Compound  System  Method  Lowest optical phonon at the zone centre (negative if imaginary) [cm⁻¹]
hexagonal cadmium sulfide  under biaxial strain of -1% in the (10$\bar{1}$0) plane  GGA-PBEsol  41.10